clean W(110) vs. hydroxylated m-ZrO2(-111) with 4.5 bridging OH/nm², initial uptake of tetrakis(dimethylamido)hafnium after the inhibitor bis(dimethylamino)dimethylsilane (100 Pa; a layer with a one-molecule gap in each cell wherever it stays), at 10 Pa precursor by transition-state theory on rev-vdW-DF2//r²SCAN+rVV10 (no better than guessing on published processes) (remark: this method missed its lab check on sticking probabilities; first steps on ideal surfaces, not a film's selectivity; this approach missed its lab check on selectivity; uptake on W(110) may be too high) → log10 of the uptake rate on W(110) over that on ZrO2 (150 °C) 1.2